GGA-PBEsol predicts that ScTi6B4N5 (R3m) has a calculated bandgap of 0.0 eV.
r²SCAN gives SnPbGeTe₃ (Cm, No. 8) (temperature: 300) a highest principal lattice thermal conductivity (LTC) at 300 K from an r2SCAN phonon BTE calculation of 0.96 W m-1 K-1, a mean κ_lat at 300 K with no phonon–isotope scattering (r2SCAN phonon BTE) of 0.83 W m-1 K-1, a 4-phonon to total scattering rate ratio for heat-carrying modes (phonon BTE, r2SCAN, 300 K) of 15.3 %, a phonon mean free path at 50% cumulative lattice thermal conductivity at 300 K (BTE, r2SCAN) of 6.4 nm, a κ_lat along the a axis at 300 K from the phonon Boltzmann equation in r2SCAN of 0.83 W m-1 K-1 and a phonon thermal conductivity along b at 300 K from r²SCAN Boltzmann transport calculations of 0.93 W m-1 K-1.
r²SCAN predicts that Na2BaCd4 (I4/mmm) has a cell volume per atom of 28 A^3/atom.
r²SCAN predicts that the (103) surface of CdZnSb3As (P41) (remark: may be polar) has a surface formation energy of 0.4 J/m^2.
LDA predicts that Ti₂Mg₃LiB₁₂ (P6mm, No. 183) (compare: mixture) has a LDA equilibrium volume of 8.74 A^3/atom and an E_f (LDA) of -0.447 eV atom⁻¹.
HSE gives MoHg₄O₅ (P2/c, No. 13) a calculated bandgap of 1.9 eV.
r²SCANh gives WYN₃ (Pna2₁, No. 33) (remark: without LO-TO splitting) an ω_max(Γ) of 990 cm⁻¹.
HSE gives PdNa₂Rb₄Ge₂S₈ (P1̄, No. 2) a calculated smallest direct gap of 2.96 eV and a calculated band gap in the presence of spin-orbit coupling of 2.85 eV.